Calculated properties

Formula & Symmetry & Case & Theory & Remark & Result \\
\hline
HfPt2S2Se4 & C2/m, No. 12 & nanosheet, 1 ML & MS-PBEl & - & conduction band minimum below the vacuum level 4.3 eV \\
GeMg3Si & Pmc21, No. 26 & - & AM05 & doubtful: it includes the strain energy of another functional's geometry & ΔE_mix vs. P4/mbm Mg3Si2 and P4/mbm Mg3Ge2 3.378 meV per atom \\